ordered Cd0.625Hg0.375Te in #6, Pm order with 50% unlike pairs by Stillinger-Weber (force field) -> energy relative to the Pm ordering with 33% unlike pairs -0.006 meV/atom